{"compound": "Ti2VMo2", "space_group": "R-3m", "method": "BLYP", "average volume per atom [Å3/atom]": 16}
{"compound": "Ta3P5", "space_group": "Cmcm", "method": "DFT-r2SCAN", "E_f [eV/atom]": -0.4}